At the BLYP level, Sc2Pd2Sn [P4/mbm] shows a mean density of states in a window of roughly ±0.2 eV centred on EF of 0.619 states/eV per atom.